DFT results

## thermal ALD of Ni2Si on the Ni-terminated (100) face of δ-Ni2Si (b axis shortest, c axis longest) with Ni(PF3)4 in the first half-cycle and Si3H8 in the second, doses: 10 Pa for 2 s then 100 Pa for 10 s, with 5 s purges
a mean-field microkinetic model on RPBE//rev-vdW-DF2 (worse than guessing on published processes) results
remark: this model missed its lab check; growth from the precursor alone may be false; saturation is unsure, as dense layers rebuild the surface; no growth of Ni2Si; that may be false, as this functional puts deposition too far uphill
net per-cycle Ni growth at 400 °C: 0.00 atoms/nm²
net per-cycle Si growth at 400 °C: 0.00 atoms/nm²

## interstitial H in amorphous InGaZnO4 of low density (5.24 g/cm³), charge +1, as a hydroxyl whose O is bonded to In at 2.22 Å, In at 2.25 Å, In at 2.30 Å, with the next O 2.28 Å from H
r2SCAN results
remark: a learned potential made the glass; this method's wavenumbers just missed their lab check
harmonic O-H stretching frequency: 3711 cm⁻¹
d(O–H): 0.969 Å
Bader charge on H: 0.59 e